Within transition-state theory on rev-vdW-DF2//r²SCAN+rVV10, WF6 adsorbed on methylated amorphous SiO2 with 2.8 Si-CH3/nm² and 1.4 OH/nm² (model of SiOCH) (A = 1.45 nm², P = 10 Pa) (remark: not checked against measurements; one patch of a glass that a learned potential made; the slab may have a lower form) is found to have a log10 of the equilibrium fractional coverage by the intact molecule at 250 °C, ignoring reactions of -8.9.